Calculations on polar orthorhombic (Pca21) HfO<sub>2</sub> with Nd on 18.8% of the cation sites and compensating vacancies on 4.69% of the O sites (stress-free, one quasi-random Hf26Nd6O61 cell) with r2SCAN (remark: the polar phase is strongly distorted) yield a mean static relative permittivity at constant strain of 23.9, a κ along the long axis a (static, fixed strain) of 22.3, an ε<sub>22</sub>^S (static) of 24.6 and a static dielectric constant along the polar c axis at fixed strain of 24.8.